Simulation summary

- free-standing (010) slab of monoclinic (P21/c) ZrO2 with 6 cation layers, biaxially strained by +1.5%, no adsorbates: r2SCAN on r2SCAN+rVV10 geometries (remark: not checked against measurements) surface energy γ (mean of both faces, relative to the equally strained crystal) 1.5 J/m2, ΔE vs. unstrained bulk m-phase (P21/c) 423.7 meV per cation, energy of the corresponding bulk at the same strain with respect to unstrained monoclinic (P21/c) bulk 3.7 meV per cation, absolute value of the vacuum-level discontinuity across the film 0.00 eV
- slab model of the antipolar orthorhombic Pbca HfO2 (100) surface (free-standing, 6 cation layers), Miller indices refer to a 10.0 × 5.2 × 5.0 Å cell, 2 O per 26 Å² cell on each surface replaced by 2 F each: PBEsol on r2SCAN+rVV10 geometries (remark: not checked against measurements) surface energy γ (mean of both faces, relative to the crystal and free HF and H2O at 0 K) -0.9 J/m2, E − E_ref (ref.: bulk monoclinic P21/c with isolated HF and H2O at 0 K) -199.7 meV per cation, bulk energy of the parent phase with respect to monoclinic P21/c bulk 42.3 meV per cation, ΔE_rxn per O exchanged for 2 F (clean-slab reference, HF consumed, H2O formed, negative if favored) -2.325 eV, absolute value of the vacuum-level discontinuity across the film 0.00 eV